DFT results

GdV(PO4)2 in C2 | r2SCAN+U | Curie Weiss temperature: -3.0 K
Pu3O4Te in P4/mmm | DFT (r2SCAN) | nearest neighbours (Pu–O): 2.28 Å | nearest neighbours (Pu–Te): 3.44 Å
TlNbF6 in R-3 | r2SCAN shifted to the HSE06 gap | refractive index at long wavelengths: 1.60 | electronic permittivity: 2.55 | refractive index at 589 nm: 1.62 | birefringence at long wavelengths: 0.017 | birefringence at 589 nm: 0.019 | Abbe number: 36
Rb2SnBr3Cl in Immm | r2SCAN+rVV10 | nearest neighbours (Sn–Cl): 2.73 Å | nearest neighbours (Sn–Br): 2.85 Å | nearest neighbours (Rb–Br): 3.34 Å